ωB97M-V//r²SCAN+rVV10 run on amorphous SiO2 with 4.1 OH/nm², reaction Mo(CO)6 → Mo(CO)5* + CO at a full inhibitor layer of butylphosphonic acid (bound by BuPO3H2 + OH* → PC4H10O3* + H2O; 3.4 per nm²), A = 1.45 nm² per cell (remark: not checked against measurements; one patch of a glass that a learned potential made; the slab has a lower form) finished: ΔE_rxn (separated reactants → adsorbed products) = 1.33 eV, reaction energy between isolated reactants and isolated products = 1.59 eV
r²SCAN with half a core hole run on a-InGaZnO4 cooled at a rate of 3 × 10¹² K/s, O atom (neighbours In at 2.05 Å (which has 6 O), In at 2.06 Å (6 O), In at 2.34 Å (6 O)), no defects, quench #4, broadening = 1 eV, energy calibrated to expt. ZnO peak (remark: such values missed their lab check; a learned potential made the glass) finished: oxygen K-edge photoabsorption onset (defined by σ reaching 0.25 Mb) = 531.14 eV, O K-edge XAS centroid (528–548 eV) = 538.18 eV, location of the 1st of 2 maxima in the O K-edge absorption cross-section = 532.9 eV, E_peak (O K-edge XAS, 2nd of 2 peaks) = 537.1 eV